DFT results

[DFT-HSE06] GaN, nearest-neighbor O_N–Mn_Ga pair, charge 0, spin 5/2, about Cs symmetry, nucleus: Ga with 4 N at 1.91 to 1.97 Å, 3.19 Å from the atom with the most spin, mean of 2 alike (remark: the isotropic part lacks core polarization): A_iso(⁶⁹Ga) = 9.31 MHz, ⁶⁹Ga anisotropic hyperfine parameter b (A∥ = a + 2b) = 0.68 MHz